## lutetium niobium boride LuNb₂B₄ (Immm, no. 71)
the Boltzmann equation for a metal (r2SCAN, scaled by Ziman's formula, with PBEsol's spin-orbit correction) results
phonon-limited resistivity at 77 K by Ziman's formula in r2SCAN, with any correction for spin-orbit coupling: 0.86 μΩ cm

## TlHf₂C MAX phase
the Boltzmann equation for a metal (r2SCAN, scaled by Ziman's formula, with PBEsol's spin-orbit correction) results
phonon-limited resistivity at 77 K by Ziman's formula in r2SCAN, with any correction for spin-orbit coupling: 2.10 μΩ cm

## strontium tantalum oxide Sr₃Ta₄O₁₂ (Im-3, no. 204)
the Boltzmann equation for a metal (r2SCAN, scaled by Ziman's formula, with PBEsol's spin-orbit correction) results
phonon-limited resistivity at 77 K by Ziman's formula in r2SCAN, with any correction for spin-orbit coupling: 1.08 μΩ cm

## Sr-Ca-Ir compound SrCa₂Ir (Cmcm, no. 63)
the Boltzmann equation for a metal (r2SCAN, scaled by Ziman's formula, with PBEsol's spin-orbit correction) results
phonon-limited resistivity at 77 K by Ziman's formula in r2SCAN, with any correction for spin-orbit coupling: 7.13 μΩ cm